First-principles data

DFT (r2SCAN) predicts that Gd$_{2}$CI [P6$_{3}$/mmc, no. 194] has a share of the positive part of the expansion at 300 K that modes with a negative Grüneisen parameter cancel, by r2SCAN of 0.00 %, a mean linear thermal expansion at 300 K in the full quasi-harmonic approximation by r2SCAN of 14.5 10⁻⁶/K and a product of Young's modulus and the square of r2SCAN's mean linear expansion at 300 K of 19.6 J/(m³ K²).
DFT (r2SCAN) predicts that Ti$_{4}$LaSe$_{8}$ [C2, no. 5] has a share of the positive part of the expansion at 300 K that modes with a negative Grüneisen parameter cancel, by r2SCAN of 10 % and a mean linear thermal expansion at 300 K in the full quasi-harmonic approximation by r2SCAN of 8.8 10⁻⁶/K.